DFT results

In2HfGeTe6 (C2) by r2SCAN+rVV10 → volume 33.0 Å³ per atom
BaB2C4 (Ama2) by hybrid DFT (HSE06) → calculated band gap 0.00 eV